DFT results

With RPBE on rescaled rev-vdW-DF2 geometries, we obtain for a single nickel atom substituted into the copper lattice 3.7 Å beneath the (110) face (remark: the same calculation in rev-vdW-DF2 missed its lab check on pure metals) a substitution energy (Ni taken from ferromagnetic solid Ni, Cu returned to solid Cu) of -0.03 eV.
With BEEF-vdW on rescaled rev-vdW-DF2 geometries, we obtain for substitutional Mo at a top-layer Si site of the Si-terminated tetragonal MoSi$_2$(112) surface (remark: the same calculation in rev-vdW-DF2 missed its lab check on pure metals) a substitution energy (Mo taken from solid Mo, Si returned to solid Si) of 1.97 eV and a segregation energy (from the like site 4.4 Å deep, negative if this site is favored) of -0.28 eV.
Calculations on substitutional O at the Si site 4.9 Å below the Ni/Si-terminated NiSi(111) surface (b < a < c setting, O relaxes off-site) with RPBE on rescaled rev-vdW-DF2 geometries (remark: the same calculation in rev-vdW-DF2 missed its lab check on pure metals; a whole plane shifted sideways, so it may depend on the slab's size) yield a substitution energy (O taken from gaseous H2O minus H2, Si returned to solid Si) of 3.16 eV.
With r2SCAN+rVV10 on rescaled rev-vdW-DF2 geometries, we obtain for one F atom in Ru(0001) (substitutional site, top surface layer) (F moves off-site on relaxation) (remark: the same calculation in rev-vdW-DF2 missed its lab check on pure metals) a substitution energy (F taken from gaseous HF minus ½ H2, Ru returned to solid Ru) of 0.68 eV and a segregation energy (from the like site 4.2 Å deep, negative if this site is favored) of -3.63 eV.
With BEEF-vdW on rescaled rev-vdW-DF2 geometries, we obtain for a single sulfur atom substituted into the rhodium lattice 5.2 Å beneath the (110) face (remark: the same calculation in rev-vdW-DF2 missed its lab check on pure metals) a substitution energy (S taken from gaseous H2S minus H2, Rh returned to solid Rh) of 0.93 eV.
With r2SCAN+rVV10 on rescaled rev-vdW-DF2 geometries, we obtain for TiSi$_2$(111) (Strukturbericht C54, Si termination) with Sn on one top-plane Si site (axes chosen so that a < b < c) (remark: the same calculation in rev-vdW-DF2 missed its lab check on pure metals; the clean surface is partly reconstructed) a substitution energy (Sn taken from solid α-Sn, Si returned to solid Si) of -0.21 eV and a segregation energy (from the like site 4.4 Å deep, negative if this site is favored) of -1.56 eV.
Calculations on a substitutional platinum impurity on a host site 4.0 Å below the stepped (321) face of molybdenum with RPBE on rescaled rev-vdW-DF2 geometries (remark: the same calculation in rev-vdW-DF2 missed its lab check on pure metals) yield a substitution energy (Pt taken from solid Pt, Mo returned to solid Mo) of 0.30 eV.
Calculations on a single tantalum atom substituted into the iridium lattice 4.4 Å beneath the (111) face with r2SCAN+rVV10 on rescaled rev-vdW-DF2 geometries (remark: the same calculation in rev-vdW-DF2 missed its lab check on pure metals) yield a substitution energy (Ta taken from solid Ta, Ir returned to solid Ir) of -2.39 eV.
With rev-vdW-DF2, we obtain for a single Sb-for-Ru substitution 4.3 Å under the terminating Al plane of RuAl(100) (remark: this method missed its lab check on pure metals) a substitution energy (Sb taken from gaseous SbH3 minus 3/2 H2, Ru returned to solid Ru) of 0.14 eV.